DFT results

| Compound | Space group | Functional | Remark | Result |
|---|---|---|---|---|
| Zr2PtPd | Amm2 | MACE-MPA-0 (machine-learned potential) | - | arithmetic mean of the Voigt and Reuss shear moduli 40.50 GPa; Young's modulus (Voigt–Reuss–Hill average) 110.3 GPa; Poisson's ratio (Voigt–Reuss–Hill average) 0.362; polycrystalline longitudinal sound velocity 4.245 km/s; vt (polycrystal) 1.972 km/s; Debye temperature (elastic) 246.5 K |
| Ta3B2 | P4/mbm | PET-OMAD-S (machine-learned potential) | - | arithmetic mean of the Voigt and Reuss shear moduli 164.4 GPa; Young's modulus (Voigt–Reuss–Hill average) 403.7 GPa; C11 472.9 GPa; C12 124.7 GPa; C13 153.6 GPa; C33 418.1 GPa |
| TiV3O6 | R3 | DFT-PBEsol | doubtful | arithmetic mean of the Voigt and Reuss shear moduli 91.24 GPa; Young's modulus (Voigt–Reuss–Hill average) 243.3 GPa; maximum phonon frequency at Γ (simulation cell) 610.5 cm^-1; enthalpy of mixing ΔH_mix from the R-3c end members V2O3 and Ti2O3 8.005 meV atom⁻¹; Poisson's ratio (Voigt–Reuss–Hill average) 0.333; polycrystalline longitudinal sound velocity 8.432 km/s |
| Ti2ZnAl | I4/mmm | MACE-MPA-0 (machine-learned potential) | - | arithmetic mean of the Voigt and Reuss shear moduli 65.63 GPa; Young's modulus (Voigt–Reuss–Hill average) 166.9 GPa; C11 178.7 GPa; C12 83.86 GPa; C13 100.8 GPa; C33 166.1 GPa |
| Mg2BeTe3 | Cc | MACE-MPA-0 (machine-learned potential) | - | arithmetic mean of the Voigt and Reuss shear moduli 18.12 GPa; Young's modulus (Voigt–Reuss–Hill average) 48.40 GPa; Poisson's ratio (Voigt–Reuss–Hill average) 0.336; polycrystalline longitudinal sound velocity 4.257 km/s; vt (polycrystal) 2.118 km/s; Debye temperature (elastic) 227.3 K |
| CaNbNO2 | P4mm | PET-OMAD-S (machine-learned potential) | - | arithmetic mean of the Voigt and Reuss shear moduli 45.86 GPa; Young's modulus (Voigt–Reuss–Hill average) 119.8 GPa; C11 240.0 GPa; C12 67.58 GPa; C13 87.29 GPa; C33 89.38 GPa |
| OsSi4Sb4 | P1 | PET-OMAD-S (machine-learned potential) | - | arithmetic mean of the Voigt and Reuss shear moduli 53.56 GPa; Young's modulus (Voigt–Reuss–Hill average) 132.9 GPa; Poisson's ratio (Voigt–Reuss–Hill average) 0.241; polycrystalline longitudinal sound velocity 4.937 km/s; vt (polycrystal) 2.885 km/s; Debye temperature (elastic) 336.7 K |
| ordered Cd0.5Hg0.5S0.25Se0.5Te0.25 | Amm2 | Stillinger-Weber (force field) | - | arithmetic mean of the Voigt and Reuss shear moduli 23.20 GPa; Young's modulus (Voigt–Reuss–Hill average) 60.57 GPa; Poisson's ratio (Voigt–Reuss–Hill average) 0.305; polycrystalline longitudinal sound velocity 3.469 km/s; vt (polycrystal) 1.837 km/s; Debye temperature (elastic) 200.2 K |
| NaGaGeS4 | I-4 | PET-OMAD-S (machine-learned potential) | - | arithmetic mean of the Voigt and Reuss shear moduli 9.19 GPa; Young's modulus (Voigt–Reuss–Hill average) 24.44 GPa; C11 46.86 GPa; C12 14.05 GPa; C13 18.68 GPa; C33 25.71 GPa |
| Ti2VPd | P42/mmc | PET-MAD-S 1.6 (machine-learned potential) | - | arithmetic mean of the Voigt and Reuss shear moduli 67.03 GPa; Young's modulus (Voigt–Reuss–Hill average) 174.3 GPa; C11 240.9 GPa; C12 83.74 GPa; C13 101.8 GPa; C33 255.3 GPa |
| PNO2F6 | C2/m | SevenNet-l3i5+D3(BJ) (machine-learned potential) | doubtful: it relaxed to a cell whose proportions differ from the given one's by over 8% | arithmetic mean of the Voigt and Reuss shear moduli 8.52 GPa; Young's modulus (Voigt–Reuss–Hill average) 22.44 GPa; Poisson's ratio (Voigt–Reuss–Hill average) 0.317 |
| Sc6Ga2O | Fm-3m | DFT-PBEsol | - | arithmetic mean of the Voigt and Reuss shear moduli 48.48 GPa; Young's modulus (Voigt–Reuss–Hill average) 122.7 GPa; C11 138.7 GPa; C12 61.35 GPa; C44 56.41 GPa; Poisson's ratio (Voigt–Reuss–Hill average) 0.265 |
| V2Nb3N5 | P-6m2 | PET-OMat-S (machine-learned potential) | - | arithmetic mean of the Voigt and Reuss shear moduli 212.3 GPa; Young's modulus (Voigt–Reuss–Hill average) 522.6 GPa; C11 599.9 GPa; C12 169.6 GPa; C13 157.4 GPa; C33 754.4 GPa |
| Na3InCl6 | R-3 | PET-OMAD-S (machine-learned potential) | - | arithmetic mean of the Voigt and Reuss shear moduli 9.87 GPa; Young's modulus (Voigt–Reuss–Hill average) 25.71 GPa; C11 32.72 GPa; C12 15.16 GPa; C13 15.86 GPa; C33 37.01 GPa |
| ordered Cd0.5Hg0.5S0.25Te0.75 | P3m1 | DFT-PBEsol | - | arithmetic mean of the Voigt and Reuss shear moduli 12.96 GPa; Young's modulus (Voigt–Reuss–Hill average) 35.38 GPa; C11 60.81 GPa; C12 37.36 GPa; C13 30.66 GPa; C33 75.32 GPa |
| In7NP3As3 | R3m | PET-OMat-S+D3(BJ) (machine-learned potential) | - | arithmetic mean of the Voigt and Reuss shear moduli 27.57 GPa; Young's modulus (Voigt–Reuss–Hill average) 72.13 GPa; C11 102.0 GPa; C12 43.54 GPa; C13 37.47 GPa; C33 124.3 GPa |
| Pb5GeTe6 | C2/m | GFN1-xTB (tight binding) | - | arithmetic mean of the Voigt and Reuss shear moduli 47.17 GPa; Young's modulus (Voigt–Reuss–Hill average) 121.2 GPa; Poisson's ratio (Voigt–Reuss–Hill average) 0.285; polycrystalline longitudinal sound velocity 4.165 km/s; vt (polycrystal) 2.284 km/s; Debye temperature (elastic) 247.7 K |
| Ba2SrPbTe4 | P2/m | PET-MAD-S 1.6 (machine-learned potential) | - | arithmetic mean of the Voigt and Reuss shear moduli 19.93 GPa; Young's modulus (Voigt–Reuss–Hill average) 50.16 GPa; Poisson's ratio (Voigt–Reuss–Hill average) 0.258; polycrystalline longitudinal sound velocity 3.290 km/s; vt (polycrystal) 1.878 km/s; Debye temperature (elastic) 182.2 K |
| ordered HgS0.25Se0.75 | Pm | Stillinger-Weber (force field) | - | arithmetic mean of the Voigt and Reuss shear moduli 20.02 GPa; Young's modulus (Voigt–Reuss–Hill average) 53.60 GPa; maximum phonon frequency at Γ (simulation cell) 331.9 cm^-1; Poisson's ratio (Voigt–Reuss–Hill average) 0.339; polycrystalline longitudinal sound velocity 3.177 km/s; vt (polycrystal) 1.569 km/s |
| Sr3SSe2 | P-3m1 | PET-OMAD-S (machine-learned potential) | - | arithmetic mean of the Voigt and Reuss shear moduli 28.99 GPa; Young's modulus (Voigt–Reuss–Hill average) 72.36 GPa; C11 84.48 GPa; C12 26.17 GPa; C13 33.51 GPa; C33 75.61 GPa |
| CsLi2RhCl6 | R-3 | DFT-PBEsol | - | arithmetic mean of the Voigt and Reuss shear moduli 8.49 GPa; Young's modulus (Voigt–Reuss–Hill average) 21.84 GPa; C11 37.01 GPa; C12 10.54 GPa; C13 7.84 GPa |
| ordered PdSi0.5Ge0.5S4 | P-1 | PET-OMAD-S+D3(BJ) (machine-learned potential) | - | arithmetic mean of the Voigt and Reuss shear moduli 35.88 GPa; Young's modulus (Voigt–Reuss–Hill average) 88.94 GPa; maximum phonon frequency at Γ (simulation cell) 426.6 cm^-1; enthalpy of mixing ΔH_mix from the C2/m end members PdSiS4 and PdGeS4 1.489 meV atom⁻¹; Poisson's ratio (Voigt–Reuss–Hill average) 0.240 |
| Mg5CdS2Se2Te2 | P1 | PET-OMAD-S (machine-learned potential) | - | arithmetic mean of the Voigt and Reuss shear moduli 13.82 GPa; Young's modulus (Voigt–Reuss–Hill average) 37.62 GPa; Poisson's ratio (Voigt–Reuss–Hill average) 0.361; polycrystalline longitudinal sound velocity 4.202 km/s; vt (polycrystal) 1.957 km/s; Debye temperature (elastic) 218.0 K |
| Li4Ta3NbO12 | Im-3m | DFT-PBEsol | - | arithmetic mean of the Voigt and Reuss shear moduli 106.4 GPa; Young's modulus (Voigt–Reuss–Hill average) 272.1 GPa; C11 468.5 GPa; C12 73.90 GPa; C44 68.49 GPa |